## O_i point defect near the interface of a-Hf0.5Zr0.5O2 on a-SiO2, within amorphous Hf0.5Zr0.5O2, 5.8 Å off interface 2, attached to 2 O in charge state q = +2, to 1 Hf and 2 Zr in charge state q = -2
hybrid DFT (HSE06) results
remark: one site in one model; the defect moves or rebonds away from this site; not converged with the cell's size; its depth differs with its charge; this method missed its lab check
(0/-2) charge transition level above the VBM of amorphous Hf0.5Zr0.5O2: 1.86 eV
(0/-2) charge transition level below the CBM of amorphous Hf0.5Zr0.5O2: 3.45 eV
(0/-2) charge transition level above the VBM of amorphous SiO2: 2.44 eV
(0/-2) charge transition level below the CBM of amorphous SiO2: 5.04 eV